First-principles data

Q: What does r²SCAN give for Sc3Ag2 (No. 139)?
A: The ω_p is 3.23 eV, the r.m.s. Fermi speed is 3.34 ×10⁵ m/s, the electrical resistivity times electron MFP is 17.9 ×10⁻¹⁶ Ω m², the plasma frequency along the direction where it is lowest is 1.24 eV, the largest principal plasma frequency is 3.86 eV and the product of resistivity and electron mean free path along the most favourable axis is 12.8 ×10⁻¹⁶ Ω m².

Q: What does HSE give for NaAcPo2 (No. 166)?
A: The theoretical E_g (direct) is 2.29 eV, the theoretical band gap in the presence of spin-orbit coupling is 1.18 eV and the theoretical direct gap E_g,dir with spin-orbit coupling included is 1.54 eV.

Q: What does r²SCAN+rVV10 give for CsSnPS4 (Pnma)?
A: The conduction-band effective mass is 0.86 m₀.

Q: What does r²SCAN shifted to the HSE06 gap give for CeYO2Te (I4mm)?
A: The refractive index extrapolated to infinite wavelength is 2.33, the optical dielectric constant is 5.44, the 589 nm refractive index is 2.44, the birefringence Δn at long wavelengths is 0.144, the 589 nm birefringence is 0.171 and the direct absorption edge (α = 1 μm⁻¹) is 2.65 eV.